Computed values

| Compound | Case | Functional | Remark | Electric quadrupole coupling constant C_Q of the ²H nucleus [MHz] | Asymmetry parameter of the nuclear quadrupole interaction |
|---|---|---|---|---|---|
| amorphous InGaZnO4 of low density (5.24 g/cm³) | H atom (of a hydroxyl; nearest O at 0.973 and 2.14 Å; its O has Ga at 1.89 Å (which has 4 O), Zn at 2.02 Å (4 O)) at interstitial H (charge +1; as a hydroxyl; nearest metals Ga at 2.4 Å, Zn at 2.5 Å, Ga at 2.7 Å, Ga at 3.4 Å and Zn at 3.5 Å) | HSE06 on r²SCAN geometries | such values missed their lab check, which had only other elements; a learned potential made the glass | 0.276 | 0.06 |